DFT results

formula & symmetry & functional & VB1–VB2 splitting [eV] \\
\hline
C11H11Cl2N3O3 & P-1 & r²SCAN+rVV10 & 0.04 \\
C18H22N2O6 & C2 & r²SCAN+rVV10 & 0.56 \\
ceria (CeO$_2$) & - & DFT (r2SCAN) & 0.72 \\
C$_{12}$H$_{10}$Dy$_2$O$_{16}$ & P$\bar{1}$ & r²SCAN+rVV10 & 0.00 \\
barium orthogermanate & P2$_1$/c & DFT (r2SCAN) & 0.00 \\
K$_2$SnS$_6$H$_6$ & R$\bar{3}$ & r²SCAN+rVV10 & 0.00 \\
Rb2Na2HgAs2 & R-3m & r²SCAN+rVV10 & 0.00 \\
RhCdCsF$_6$ & Imma & DFT (r2SCAN) & 0.00 \\
IrTaSi & F$\bar{4}$3m & DFT (r2SCAN) & 0.00 \\
C15H11FO & P-1 & r²SCAN+rVV10 & 0.13 \\
tetragonal barium titanate & P4mm & DFT (r2SCAN) & 0.25 \\
Sr$_5$Si$_2$N$_6$ & C2/m & DFT (r2SCAN) & 0.03 \\
Na₉ScMo₆O₂₄ & R3̄ & DFT (r2SCAN) & 0.00 \\
Ba4Bi3SbO12 & C2/m & DFT (r2SCAN) & 0.43 \\
TlAgC$_2$O$_6$ & R$\bar{3}$ & DFT (r2SCAN) & 0.00 \\
lithium aluminum hexahydride & P2$_1$/c & DFT (r2SCAN) & 0.47 \\
LaHCl$_2$ & P6$_3$/mmc & r²SCAN+rVV10 & 0.00 \\
alpha-(UO$_2$)$_2$(C$_2$O$_4$)(OH)$_2$·2H$_2$O & - & r²SCAN+rVV10 & 0.32 \\
NdCuMgSe₃ & P2₁/m & DFT (r2SCAN) & 0.17 \\
DyTlLiCl$_5$ & C2/c & r²SCAN+rVV10 & 0.47 \\
ordered Mg$_{0.5}$Cd$_{0.5}$S & P4/mmm & DFT (r2SCAN) & 0.01 \\
K5TlF6 & C2/m & DFT (r2SCAN) & 1.50 \\
Ba$_4$SiAs$_4$ & P4$_2$/nmc & r²SCAN+rVV10 & 0.00 \\
HfF4 & C2/c & DFT (r2SCAN) & 0.00 \\